DFT results

## the reaction cyclo[CH2CH2CH2CHCHCH]* → chd* + H* on Si-terminated tetragonal MoSi2(112), chd: 1,3-cyclohexadiene
rev-vdW-DF2 results
remark: the barrier may be too low, as DFT didn't follow the whole path
C–H distance in the transition state, breaking bond: 1.84 Å
TS imaginary mode frequency with a frozen slab (absolute value): 328 cm⁻¹
net adsorbate charge at the transition state from Bader analysis: -0.84 e
zero-point energy correction to the forward activation energy: -0.17 eV

## reaction Mo(CH2CHCH2)Cp(CO)2* → Mo(CH2CCH2)Cp(CO)2* + H* on Mo(321)
rev-vdW-DF2 results
remark: the barrier may be too low, as DFT didn't follow the whole path; the barrier may be far too high, as the path may not begin at the reactant's lowest pose
C–H distance in the transition state, breaking bond: 1.69 Å
TS imaginary mode frequency with a frozen slab (absolute value): 694 cm⁻¹
net adsorbate charge at the transition state from Bader analysis: -2.60 e
zero-point energy correction to the forward activation energy: 0.02 eV

## CH3CHCH_ads → CH3CCH_ads + H_ads step on the Ru/Si-terminated surface of CsCl-type RuSi(110)
rev-vdW-DF2 results
C–H distance in the transition state, breaking bond: 1.60 Å
TS imaginary mode frequency with a frozen slab (absolute value): 613 cm⁻¹
net adsorbate charge at the transition state from Bader analysis: -0.94 e
zero-point energy correction to the forward activation energy: -0.12 eV

## *CH3CHC → *CH2CHC + *H on NiSi2(111) (Si-terminated)
rev-vdW-DF2 results
C–H distance in the transition state, breaking bond: 1.53 Å
TS imaginary mode frequency with a frozen slab (absolute value): 871 cm⁻¹
net adsorbate charge at the transition state from Bader analysis: -1.57 e
zero-point energy correction to the forward activation energy: -0.17 eV

## reaction Ru(Me-amd)* → Ru(CH3NC(CH3)NCH2)* + H* on Al-terminated RuAl(100), Me-amd: N,N'-dimethylacetamidinate
rev-vdW-DF2 results
remark: the barrier may be too low, as DFT didn't follow the whole path
C–H distance in the transition state, breaking bond: 1.53 Å
TS imaginary mode frequency with a frozen slab (absolute value): 839 cm⁻¹
net adsorbate charge at the transition state from Bader analysis: -1.93 e
zero-point energy correction to the forward activation energy: -0.16 eV

## *CH2C(C)CH2O + *O → *CH2C(C)CHO + *OH on Ru(10-15)
rev-vdW-DF2 results
C–H distance in the transition state, breaking bond: 1.35 Å
length of the forming H-O bond in the transition state: 1.28 Å
TS imaginary mode frequency with a frozen slab (absolute value): 1432 cm⁻¹
net adsorbate charge at the transition state from Bader analysis: -1.73 e
zero-point energy correction to the forward activation energy: -0.17 eV

## elementary step cyclo[CCCH2CH2CCHCHCH2]* + O* -> cyclo[CCCH2CHCCHCHCH2]* + OH* on the Rh(211) surface
rev-vdW-DF2 results
C–H distance in the transition state, breaking bond: 1.48 Å
length of the forming H-O bond in the transition state: 1.22 Å
TS imaginary mode frequency with a frozen slab (absolute value): 1602 cm⁻¹
net adsorbate charge at the transition state from Bader analysis: -1.12 e
zero-point energy correction to the forward activation energy: -0.16 eV

## surface dissociation step CH2CHCH2* + * → CH2CHCH* + H* on Al/Rh-terminated RhAl(110)
rev-vdW-DF2 results
C–H distance in the transition state, breaking bond: 1.65 Å
TS imaginary mode frequency with a frozen slab (absolute value): 786 cm⁻¹
net adsorbate charge at the transition state from Bader analysis: -0.79 e
zero-point energy correction to the forward activation energy: -0.17 eV

## surface dissociation step CHNH* + * → CNH* + H* on Al/Ni-terminated NiAl(110)
rev-vdW-DF2 results
C–H distance in the transition state, breaking bond: 1.54 Å
TS imaginary mode frequency with a frozen slab (absolute value): 744 cm⁻¹
net adsorbate charge at the transition state from Bader analysis: -1.44 e
zero-point energy correction to the forward activation energy: -0.15 eV

## H-transfer step from adsorbed CH3CNCH3 to the Cu(111) surface, CH3CNCH3* → CH3NCCH2* + H*
rev-vdW-DF2 results
C–H distance in the transition state, breaking bond: 1.77 Å
TS imaginary mode frequency with a frozen slab (absolute value): 1019 cm⁻¹
net adsorbate charge at the transition state from Bader analysis: -0.66 e
zero-point energy correction to the forward activation energy: -0.19 eV

## surface dissociation step CH4* + * → CH3* + H* on Co/Si-terminated CoSi2(110)
rev-vdW-DF2 results
C–H distance in the transition state, breaking bond: 1.66 Å
TS imaginary mode frequency with a frozen slab (absolute value): 846 cm⁻¹
net adsorbate charge at the transition state from Bader analysis: -0.28 e
zero-point energy correction to the forward activation energy: -0.10 eV

## H-transfer step from adsorbed C2H2 to the Ir(111) surface, C2H2* → CHC* + H*
rev-vdW-DF2 results
C–H distance in the transition state, breaking bond: 1.48 Å
TS imaginary mode frequency with a frozen slab (absolute value): 934 cm⁻¹
net adsorbate charge at the transition state from Bader analysis: -0.36 e
zero-point energy correction to the forward activation energy: -0.17 eV

## surface reaction CH3N(CH3)CHC(CH2)O* → CH3N(CH2)CHC(CH2)O* + H* on the Ni-terminated δ-Ni2Si(100) surface (axes b < a < c)
rev-vdW-DF2 results
C–H distance in the transition state, breaking bond: 1.64 Å
TS imaginary mode frequency with a frozen slab (absolute value): 844 cm⁻¹
net adsorbate charge at the transition state from Bader analysis: -0.83 e
zero-point energy correction to the forward activation energy: -0.16 eV

## HCN* → CN* + H* on the Mo/N-terminated β-Mo2N(001) surface
rev-vdW-DF2 results
C–H distance in the transition state, breaking bond: 1.55 Å
TS imaginary mode frequency with a frozen slab (absolute value): 745 cm⁻¹
net adsorbate charge at the transition state from Bader analysis: -1.29 e
zero-point energy correction to the forward activation energy: -0.10 eV

## surface dissociation step CH3CH2CH2* + * → CH3CH2CH* + H* on N/Ti-terminated TiN(100)
rev-vdW-DF2 results
C–H distance in the transition state, breaking bond: 1.84 Å
TS imaginary mode frequency with a frozen slab (absolute value): 577 cm⁻¹
net adsorbate charge at the transition state from Bader analysis: -0.12 e
zero-point energy correction to the forward activation energy: -0.10 eV

## reaction Ni(Cp)* → Ni(cyclo[CCHCHCHCH])* + H* on Ni/Si-terminated NiSi(111)
rev-vdW-DF2 results
remark: a much lower path may exist
C–H distance in the transition state, breaking bond: 1.36 Å
TS imaginary mode frequency with a frozen slab (absolute value): 687 cm⁻¹
net adsorbate charge at the transition state from Bader analysis: -1.63 e
zero-point energy correction to the forward activation energy: -0.23 eV

## *CH3CH2C(O)CHCHCHCH + *O → *CH3CH2C(O)CCHCHCH + *OH on Co(0001)
rev-vdW-DF2 results
C–H distance in the transition state, breaking bond: 1.44 Å
length of the forming H-O bond in the transition state: 1.26 Å
TS imaginary mode frequency with a frozen slab (absolute value): 1440 cm⁻¹
net adsorbate charge at the transition state from Bader analysis: -1.85 e
zero-point energy correction to the forward activation energy: -0.14 eV

## elementary step CH3CHCH2* + * → CH3CCH2* + H* on θ-CuAl2(001) with Al termination
rev-vdW-DF2 results
C–H distance in the transition state, breaking bond: 1.87 Å
TS imaginary mode frequency with a frozen slab (absolute value): 154 cm⁻¹
net adsorbate charge at the transition state from Bader analysis: -1.61 e
zero-point energy correction to the forward activation energy: -0.16 eV

## the reaction CH3CH2CH2* → CH3CH2CH* + H* on N-terminated ε-TaN(10-11)
rev-vdW-DF2 results
C–H distance in the transition state, breaking bond: 1.53 Å
TS imaginary mode frequency with a frozen slab (absolute value): 1004 cm⁻¹
net adsorbate charge at the transition state from Bader analysis: -0.79 e
zero-point energy correction to the forward activation energy: -0.17 eV

## reaction Ti(N(CH3)2)4* → Ti(CH3NCH2)(N(CH3)2)3* + H* on Al-terminated Al3Ti(110)
rev-vdW-DF2 results
remark: the barrier may be too low, as DFT didn't follow the whole path
C–H distance in the transition state, breaking bond: 1.70 Å
TS imaginary mode frequency with a frozen slab (absolute value): 1052 cm⁻¹
net adsorbate charge at the transition state from Bader analysis: -1.29 e
zero-point energy correction to the forward activation energy: -0.22 eV